Compound	Space group	Case	Theory	Remark	Result
ferroelectric orthorhombic hafnia	-	(H_i–V_Hf) defect complex	PBE0	the host may rearrange around v_Hf–H_i(0); the host may rearrange around v_Hf(-1); v_Hf can rearrange into a lower defect	binding energy E_b (V_Hf[-1] + H_i[+1] ⇌ (V_Hf-H_i)[0], > 0 is attractive) 1.62 eV
α-aluminum oxide	-	(N_O–Mg_Al) defect complex	hybrid DFT (HSE06)	Mg_Al–N_O(+4) can rearrange into a lower defect; Mg_Al–N_O(+4) may not be converged	binding energy E_b (Mg_Al[+1] + N_O[+3] ⇌ (Mg_Al-N_O)[+4], > 0 is attractive) 1.87 eV
monoclinic zirconium dioxide	P21/c	(Mg_Zr–F_O) defect complex	DFT (r2SCAN)	-	binding energy E_b (F_O[+1] + Mg_Zr[-2] ⇌ (F_O-Mg_Zr)[-1], > 0 is attractive) 0.88 eV
alpha-quartz silicon dioxide	-	(N_O–As_Si) defect complex	hybrid DFT (HSE06)	the host may rearrange around As_Si–N_O(-2)	binding energy E_b (As_Si[-1] + N_O[-1] ⇌ (As_Si-N_O)[-2], > 0 is attractive) -0.44 eV
InGaZnO4	P2/m	N on O's site next to a vacancy of O, an ordered alloy	PBE0	the host may rearrange around N_O–v_O(+7); N_O–v_O(+7) may not be converged; N_O(+5) may not be converged	binding energy E_b (N_O[+5] + V_O[+2] ⇌ (N_O-V_O)[+7], > 0 is attractive) -1.72 eV